Computed values

We ran PET-MAD-S 1.6+D3(BJ) (machine-learned potential) on the Ba2CaS3(100) surface (Immm) (8.6 Å film) and found that its surface energy is 0.89 J/m2.